With HSE12s, we obtain for ordered Ba0.5Ca0.5 [P4/nmm, tetragonal] a calculated Eg of 0.00 eV.
With DFT-r2SCAN, we obtain for Ta incorporated on the Nb sublattice (TaNb) (4-fold site) in SrNb5O8 [P4/m, tetragonal] (1 in 10) a lattice parameter a of 6.563 Å, a c-axis lattice parameter of 4.110 Å, an average bond length at the dopant site (4 nearest neighbors) of 2.090 Å and a per-atom volume change ΔV/V0 of 0.056 %.
With DFT-HSE06, we obtain for a neutral missing Cd atom (VCd) (site 3 of 4) in Cd4Zn3Te7 [Imm2, orthorhombic] (28-atom cell) a calculated widest gap in the density of states around EF of 1.628 eV and a calculated E_gap (HOMO-LUMO) of 0.000 eV.
With DFT-HSE06, we obtain for ordered Mg0.4Zn0.6S0.8Se0.2 [Imm2, orthorhombic] a heat of formation of -1.17 eV/atom.
Calculations on the (10-10) surface of CdZn2S2Se [P63mc] (10.3 Å film) with HSEsol yield a VBM depth below vacuum of 6.43 eV.
With DFT-r2SCAN, we obtain for Sn substituting for Ta in TaFeRhZn [F-43m] (1 in 8) an electronic DOS in a window of about ±0.4 eV centered on the Fermi energy of 0.285 states/eV per atom.
Calculations on the Pb5CdS6 (010) surface [C2/m, monoclinic] (6.2 Å film) with DFT-r2SCAN yield a surface energy per unit area of 0.60 J/m2.
Calculations on Fe2Ir3Zn [P4/mmm, tetragonal] with DFT (LDA) yield an electronic DOS in a window of about ±0.2 eV centered on the Fermi energy of 0.939 states/eV per atom, a spin polarization P close to the Fermi level of 2.43 % and a maximum local spin moment of 1.655 Bohr magnetons.
With SOGGA, we obtain for ScHf2Zr3N6 [C2/m] (remark: doubtful: it includes the strain energy of another functional's geometry) a heat of formation of -2.02 eV/atom.
Calculations on the (010) surface of Sr2Ag2Ge [C2/c] (6.0 Å film) with DFT-HSE06 yield a work function of 2.82 eV.
Calculations on a neutral Cd-on-Co antisite defect (CdCo) in CdCoC2O6 [R-3, rhombohedral] (40-atom cell) with DFT-r2SCAN yield a total spin magnetic moment of the cell of 9 Bohr magnetons and a maximum local spin moment of 2.661 Bohr magnetons.
With DFT-HSE06, we obtain for Al incorporated on the Zn sublattice (AlZn) in Pd7ZnSb2As2 [C2/m, monoclinic] (1 in 4) a substitution energy of -1.37 eV.